{"formula": "ScRhPdSb (scandium rhodium palladium antimonide)", "sg": "F4̄3m, cubic", "xc": "r2SCAN meta-GGA", "scandium 3d occupation number per atom": 1.8, "band center ε_3d − EF of occupied Sc states [eV]": -2.79, "rhodium 4d occupation number per atom": 8.6, "band center ε_4d − EF of occupied Rh states [eV]": -2.47, "palladium 4d occupation number per atom": 9.4, "band center ε_4d − EF of occupied Pd states [eV]": -3.65}
{"formula": "Mg2As", "sg": "I4/mmm", "xc": "r2SCAN meta-GGA", "arsenic 4s occupation number per atom": 1.8, "band center ε_4s − EF of occupied As states [eV]": -11.41, "arsenic 4p occupation number per atom": 4.9, "band center ε_4p − EF of occupied As states [eV]": -3.39}